Crystal	Symmetry	System	Theory	Surface energy σ [J m-2]
Mg-Ag-Sn compound MgAgSn	F-43m	(110) face, film thickness 13.7 Å	r²SCAN	0.85